Calculated properties

compound & case & method & remark & result \\
\hline
hydroxylated α-quartz SiO2(0001) (9.7 geminal OH/nm²) & C atom (in CF2; bonded to 2 F, and to O and Si of the surface) of reacted CF2 (turned into CHF2O (with OH from the slab, on Si)), coverage 0.70 × 10¹⁴ cm⁻² & r²SCAN+rVV10 & other products may be lower & minimum C–F bond length 1.37 Å; longest C-F bond distance 1.39 Å; C–O bond length to the surface 1.36 Å; C–Si bond length to the surface 1.91 Å; height above the topmost non-hydrogen atom of the adsorbate-free surface 0.6 Å \\
Cl-terminated Si(100)-(2×1) (one Cl per dimer atom) & C atom (in C2HF3O2; bonded to 3 F and C) of reacted CF3COOH (inserted into a surface Si-Si bond), coverage 0.85 × 10¹⁴ cm⁻² & r²SCAN+rVV10 & other products may be lower & minimum C–F bond length 1.33 Å; longest C-F bond distance 1.35 Å; length of the C–C bond 1.53 Å; height above the topmost non-hydrogen atom of the adsorbate-free surface 0.9 Å \\